Relaxed structures from a DFT study of Y on Al's site next to Zr on Al's site in AlN (P63mc)

They can include metastable forms, forms that only their symmetry keeps from distorting, and reference structures, such as a clean host or a free molecule. Many lattices were held, and may come from another functional. Learned potentials proposed many of the starting structures, and made any amorphous part.

A supercell with the defect (78 Al, 80 N, 1 Y and 1 Zr atoms, net moment 1 μB), relaxed in HSE06:
160
Lattice="-12.4285 0 0 6.2142 -5.3817 9.9579 -1.5536 13.4542 0" pbc="T T T"
Al -3.116 1.803 0.003
Al -7.744 4.508 0.023
Al -4.668 4.47 0.003
Al -1.572 4.506 0.002
Al -9.298 7.146 0.022
Al -3.131 7.135 0.009
Al -12.428 7.167 0.003
Al -6.21 7.175 0.017
Al -1.623 9.778 0.019
Al -3.207 12.542 0.021
Al -6.232 12.568 0.014
N -7.772 -0.902 1.898
N -4.667 -0.892 1.907
N -1.57 -0.89 1.915
N -9.323 1.794 1.893
N -6.219 1.782 1.891
N -3.11 1.794 1.9
N -0.002 1.802 1.899
N -10.879 4.481 1.893
N -7.76 4.495 1.938
N -4.659 4.475 1.9
N -1.556 4.484 1.9
N -9.306 7.163 1.936
N -6.215 7.173 1.931
N -3.111 7.162 1.905
N 0.001 7.173 1.897
N -1.559 9.845 1.913
N -10.876 9.863 1.892
N -7.765 9.871 1.896
N -4.657 9.871 1.899
N -10.882 -0.9 2.07
Al -10.88 0.91 2.526
Al -7.774 0.893 2.485
Al -4.661 0.897 2.491
Al -1.553 0.902 2.492
Al -9.33 3.584 2.48
Al -6.204 3.57 2.478
Al -3.102 3.584 2.489
Al -0.002 3.592 2.495
Al -10.882 6.27 2.479
Al -7.756 6.281 2.548
Al -4.656 6.265 2.491
Al -1.551 6.274 2.485
Al -9.32 8.979 2.476
Al -6.211 8.981 2.485
Al -3.113 8.959 2.49
Al 0.002 8.967 2.491
Al -1.575 11.647 2.517
Al -10.87 11.653 2.526
Al -7.77 11.665 2.491
Al -4.669 11.666 2.495
N -9.31 -1.795 4.415
N -6.213 -1.78 4.386
N -3.106 -1.778 4.384
N -0.022 -1.807 4.413
N -7.77 0.898 4.388
N -4.652 0.894 4.388
N -1.546 0.904 4.391
N 1.545 0.914 4.415
N -9.339 3.571 4.371
N -6.194 3.559 4.364
N -3.095 3.581 4.386
N 0.003 3.593 4.396
N -4.64 6.264 4.385
N -1.545 6.271 4.375
N 1.536 6.27 4.369
N -9.329 8.995 4.362
N -6.208 8.998 4.382
N -3.106 8.966 4.381
N 0.002 8.972 4.392
N -7.752 6.283 4.522
Al -7.764 4.398 4.933
Al -9.388 7.216 4.934
Al -7.767 -0.894 4.987
Al -4.656 -0.897 4.98
Al -1.555 -0.887 4.986
Al 1.543 -0.898 4.956
Al -9.327 1.781 4.987
Al -6.205 1.772 4.98
Al -3.1 1.789 4.98
Al -0.003 1.803 4.992
Al -4.653 4.463 4.96
Al -1.55 4.485 4.98
Al 1.558 4.486 4.98
Al -6.135 7.223 4.983
Al -3.084 7.176 4.959
Al -0.008 7.177 4.973
Al -7.778 9.881 4.958
Al -4.64 9.891 4.964
Al -1.557 9.862 4.988
Al 1.547 9.876 4.991
N -6.234 -3.567 6.848
N -3.05 -3.522 6.846
N -7.746 4.22 6.812
N -3.041 7.188 6.84
N 2.907 7.322 6.813
N -0.001 -3.584 6.885
N 3.076 -3.545 6.886
N -7.772 -0.895 6.881
N -4.649 -0.907 6.883
N -1.54 -0.871 6.882
N 1.536 -0.897 6.87
N -6.187 1.734 6.881
N 3.087 1.741 6.88
N -3.097 1.783 6.88
N 0.002 1.806 6.89
N -4.651 4.451 6.852
N -1.546 4.482 6.884
N 1.574 4.495 6.887
N -0.03 7.187 6.864
N -6.001 7.304 6.88
Zr -7.834 6.232 7.244
Al -4.537 6.25 7.419
Al -6.169 9.103 7.418
Al -6.217 -1.775 7.466
Al -3.079 -1.76 7.477
Al -0.004 -1.793 7.466
Al 3.089 -1.767 7.464
Al -7.767 0.888 7.471
Al -4.637 0.876 7.478
Al -1.541 0.906 7.481
Al 1.534 0.877 7.471
Al -6.167 3.507 7.475
Al 3.081 3.506 7.482
Al -3.09 3.569 7.473
Al 0.007 3.59 7.479
Al -1.541 6.278 7.472
Al 1.485 6.297 7.479
Al -3.104 8.97 7.455
Al -0.008 8.976 7.466
Al 3.069 9.049 7.479
N -4.667 -4.181 9.271
N -4.421 6.125 9.272
N -1.569 -4.495 9.364
N 1.55 -4.48 9.369
N 4.662 -4.479 9.38
N -0.005 -1.801 9.376
N 3.102 -1.787 9.369
N -6.242 -1.729 9.362
N -3.072 -1.728 9.379
N -4.65 0.904 9.38
N -1.533 0.899 9.382
N 1.534 0.872 9.377
N 4.653 0.907 9.371
N -3.069 3.528 9.374
N 3.058 3.511 9.37
N -6.214 3.583 9.374
N 0.005 3.579 9.377
N 4.356 6.099 9.363
N -1.516 6.27 9.367
N 1.48 6.278 9.367
Y -6.237 7.17 9.796
Al -0.008 -3.595 9.95
Al -3.087 -3.512 9.949
Al -4.61 4.421 9.95
Al -6.239 -3.503 9.955
Al -4.662 -0.889 9.953
Al -1.544 4.479 9.953
Al 1.551 4.485 9.954
Al -3.05 7.154 9.953
